Computed values

Calculations on Si_Al at the 180° domain wall parallel to (21-30) in hexagonal wurtzite AlN (an IDB* with a kink every 2½ cells, whose step moves those kinks, charge +1, one defect per 82 Å² of wall) with r2SCAN+rVV10 (remark: not checked against measurements) yield a barrier for the same area of wall without the defect of 1.025 eV. Calculations on polar orthorhombic Pca2₁ HfO$_2$ with Sr on an Hf site paired with a vacant O site at the 180° domain wall on (010) (with the tetragonal pattern kept and the polar layers in register, charge 0, defect at (0, 0, 0) and (0.25, -0.25, -0.25) of the non-polar parent's cell, 3-fold O site, one defect per 53 Å² of wall, wall moving with oxygen staying in its cation tetrahedron) with PBEsol on r2SCAN+rVV10 geometries (remark: not checked against measurements) yield a barrier for the same area of wall without the defect of 0.234 eV. Calculations on N impurity replacing O at the 180° DW on (010) in the polar o-phase (Pca2_1) of ZrO$_2$ (with the tetragonal pattern reversed and the polar layers in register, which is locally Pbca, charge -1, defect at (0.25, 0.75, 0.25) of the non-polar parent's cell, 3-fold O site, one defect per 54 Å² of wall, wall moving with oxygen crossing the cation plane) with LDA on r2SCAN+rVV10 geometries (remark: not checked against measurements) yield a barrier for the same area of wall without the defect of 0.690 eV. Calculations on tetragonal BaTiO$_3$, 180° DW, (100) wall plane, V_O at the wall (with a and b clamped to SrTiO3, charge +2, defect at (0.5, 0.5, 0) of the non-polar parent's cell, one defect per 65 Å² of wall, wall moving held flat) with LDA on r2SCAN+rVV10 geometries (remark: not checked against measurements; may not be converged with the cell's length) yield a barrier for the same area of wall without the defect of 0.350 eV. With r2SCAN+rVV10, we obtain for polar orthorhombic Pca2₁ HfO$_2$ with Al on an Hf site paired with a vacant O site at the 180° domain wall on (100) (with the tetragonal pattern reversed and the polar layers in register, charge +1, defect at (0, 0, 0) and (-0.25, -0.25, 0.25) of the non-polar parent's cell, 3-fold O site, one defect per 51 Å² of wall, wall moving with oxygen crossing the cation plane) (remark: not checked against measurements) a barrier for the same area of wall without the defect of 0.097 eV. Calculations on Si_Ga at the 180° domain wall parallel to (21-30) in hexagonal wurtzite GaN (an IDB* with a kink every 2½ cells, whose step moves those kinks, charge +1, one defect per 87 Å² of wall) with HSE06 on r2SCAN+rVV10 geometries (remark: not checked against measurements) yield a barrier for the same area of wall without the defect of 1.137 eV. With HSE06 on r2SCAN+rVV10 geometries, we obtain for Nb in place of Ti at the 180° domain wall on (100) in tetragonal PbTiO3 (with a and b clamped to SrTiO3, charge +1, defect at (0.5, 0.5, 0.5) of the non-polar parent's cell, one defect per 65 Å² of wall, wall moving held flat) (remark: not checked against measurements; may not be converged with the cell's length) a barrier for the same area of wall without the defect of 0.402 eV. Calculations on polar orthorhombic Pca2₁ Hf$_{0.5}$Zr$_{0.5}$O$_2$ with La on an Hf site paired with a vacant O site at the 180° domain wall on (010) (with the tetragonal pattern kept and the polar layers in register, cations ordered in planes that alternate along c, charge +1, defect at (0, 0, 0) and (-0.25, -0.25, -0.25) of the non-polar parent's cell, 3-fold O site, one defect per 53 Å² of wall, wall moving with oxygen staying in its cation tetrahedron) with LDA on r2SCAN+rVV10 geometries (remark: not checked against measurements) yield a barrier for the same area of wall without the defect of 0.080 eV. Calculations on paired Sc_Al and O_N substituents at the 180° DW on (10-10) in wz-AlN (the zigzag inversion boundary IDB*, charge +1, defect at (0.333, 0.667, 0) and (-0.333, 0.333, 0) of the non-polar parent's cell, one defect per 185 Å² of wall, wall moving held flat) with HSE06 on r2SCAN+rVV10 geometries (remark: not checked against measurements) yield a barrier for the same area of wall without the defect of 5.947 eV. Calculations on a vacancy of O at the 180° domain wall on (100) in polar orthorhombic (Pca21) Hf0.5Zr0.5O2 (with the tetragonal pattern reversed and the polar layers in register, cations ordered in planes that alternate along c, charge 0, defect at (0.25, 0.75, 0.25) of the non-polar parent's cell, 3-fold O site, one defect per 51 Å² of wall, wall moving with oxygen crossing the cation plane) with r2SCAN+rVV10 (remark: not checked against measurements) yield a barrier for the same area of wall without the defect of 0.112 eV. Calculations on polar orthorhombic Pca2₁ ZrO$_2$ with Y on an Zr site paired with a vacant O site at the 180° domain wall on (010) (with the tetragonal pattern kept and the polar layers in register, charge +1, defect at (0, 0, 0) and (0.25, -0.25, 0.25) of the non-polar parent's cell, 3-fold O site, one defect per 54 Å² of wall, wall moving with oxygen staying in its cation tetrahedron) with r2SCAN on r2SCAN+rVV10 geometries (remark: not checked against measurements) yield a barrier for the same area of wall without the defect of 0.056 eV. With LDA on r2SCAN+rVV10 geometries, we obtain for polar orthorhombic Pca2₁ Hf$_{0.5}$Zr$_{0.5}$O$_2$ with Gd on an Hf site paired with a vacant O site at the 180° domain wall on (010) (with the tetragonal pattern kept and the polar layers in register, cations ordered in planes that alternate along c, charge +1, defect at (0, 0, 0) and (0.25, -0.25, 0.25) of the non-polar parent's cell, 3-fold O site, one defect per 53 Å² of wall, wall moving with oxygen staying in its cation tetrahedron) (remark: not checked against measurements) a barrier for the same area of wall without the defect of 0.080 eV. With r2SCAN+rVV10, we obtain for Gd substituting for Hf at a (011)-oriented head-to-tail 90° domain wall in ferroelectric orthorhombic HfO$_2$ (Pca21) (a twin that exchanges b and c, by the operation (a,c,b), charge -1, defect at (0, 0, 0) of the non-polar parent's cell, one defect per 74 Å² of wall, wall moving with oxygen staying in its cation tetrahedron) (remark: not checked against measurements) a barrier for the same area of wall without the defect of 0.069 eV. With PBEsol on r2SCAN+rVV10 geometries, we obtain for Ca_Al at the 180° domain wall parallel to (10-10) in hexagonal wurtzite AlN (the zigzag inversion boundary IDB*, charge -1, one defect per 93 Å² of wall, wall moving held flat) (remark: not checked against measurements) a barrier for the same area of wall without the defect of 2.868 eV. Calculations on Al_Zn at the 180° domain wall parallel to (11-20) in hexagonal wurtzite ZnO (the armchair inversion boundary, charge +1, one defect per 116 Å² of wall, wall moving held flat) with r2SCAN+rVV10 (remark: not checked against measurements) yield a barrier for the same area of wall without the defect of 0.975 eV. Calculations on V_O at the 180° (010) domain wall in orthorhombic Pca2_1 HfO$_2$ (with the tetragonal pattern reversed and the polar layers in register, which is locally Pbca, charge +2, defect at (0.25, 0.75, 0.25) of the non-polar parent's cell, 3-fold O site, one defect per 106 Å² of wall, wall moving with oxygen crossing the cation plane) with LDA on r2SCAN+rVV10 geometries (remark: not checked against measurements) yield a barrier for the same area of wall without the defect of 1.542 eV. Calculations on the Mg_Ti–V_O defect complex at the 180° (100) domain wall in tetragonal BaTiO$_3$ (with a and b clamped to SrTiO3, charge 0, defect at (0.5, 0.5, 0.5) and (0.5, 0.5, 0) of the non-polar parent's cell, one defect per 65 Å² of wall, wall moving held flat) with LDA on r2SCAN+rVV10 geometries (remark: not checked against measurements; may not be converged with the cell's length) yield a barrier for the same area of wall without the defect of 0.350 eV. Calculations on Al substituting for Ti at the 180° domain wall on (100) in tetragonal PbTiO$_3$ (with a and b clamped to SrTiO3, charge -1, defect at (0.5, 0.5, 0.5) of the non-polar parent's cell, one defect per 65 Å² of wall, wall moving held flat) with r2SCAN on r2SCAN+rVV10 geometries (remark: not checked against measurements) yield a barrier for the same area of wall without the defect of 0.331 eV. With PBEsol on r2SCAN+rVV10 geometries, we obtain for Y in place of Hf paired with a vacancy of O at the 180° domain wall on (010) in polar orthorhombic (Pca21) HfO2 (with the tetragonal pattern reversed and the polar layers in register, which is locally Pbca, charge +1, defect at (0, 0, 0) and (0.25, -0.25, 0.25) of the non-polar parent's cell, 3-fold O site, one defect per 53 Å² of wall, wall moving with oxygen staying in its cation tetrahedron) (remark: not checked against measurements) a barrier for the same area of wall without the defect of 1.937 eV. With LDA on r2SCAN+rVV10 geometries, we obtain for Ti impurity replacing Hf at the 180° DW on (100) in the polar o-phase (Pca2_1) of HfO$_2$ (with the tetragonal pattern kept and the polar layers in register, charge 0, defect at (0, 0, 0) of the non-polar parent's cell, one defect per 51 Å² of wall, wall moving with oxygen staying in its cation tetrahedron) (remark: not checked against measurements; depends on the cell's width) a barrier for the same area of wall without the defect of 0.316 eV. With r2SCAN on r2SCAN+rVV10 geometries, we obtain for a vacancy of Al at the 180° domain wall on (11-20) in wurtzite AlN (the armchair inversion boundary, charge -3, one defect per 107 Å² of wall, wall moving held flat) (remark: not checked against measurements) a barrier for the same area of wall without the defect of 2.048 eV. With HSE06 on r2SCAN+rVV10 geometries, we obtain for Si impurity replacing Hf at the 180° DW on (100) in the polar o-phase (Pca2_1) of Hf$_{0.5}$Zr$_{0.5}$O$_2$ (with the tetragonal pattern reversed and the polar layers in register, cations ordered in planes that alternate along c, charge 0, defect at (0, 0, 0) of the non-polar parent's cell, one defect per 51 Å² of wall, wall moving with oxygen crossing the cation plane) (remark: not checked against measurements) a barrier for the same area of wall without the defect of 0.106 eV. Calculations on Al in place of Zr paired with a vacancy of O at the 180° domain wall on (100) in polar orthorhombic (Pca21) ZrO2 (with the tetragonal pattern kept and the polar layers in register, charge +1, defect at (0, 0, 0) and (0.25, -0.25, 0.25) of the non-polar parent's cell, 3-fold O site, one defect per 51 Å² of wall, wall moving with oxygen staying in its cation tetrahedron) with r2SCAN on r2SCAN+rVV10 geometries (remark: not checked against measurements; depends on the cell's width) yield a barrier for the same area of wall without the defect of 0.182 eV. With r2SCAN on r2SCAN+rVV10 geometries, we obtain for La impurity replacing Zr at the 180° DW on (010) in the polar o-phase (Pca2_1) of ZrO$_2$ (with the tetragonal pattern reversed and the polar layers in register, which is locally Pbca, charge -1, defect at (0, 0, 0) of the non-polar parent's cell, one defect per 54 Å² of wall, wall moving with oxygen crossing the cation plane) (remark: not checked against measurements) a barrier for the same area of wall without the defect of 0.688 eV.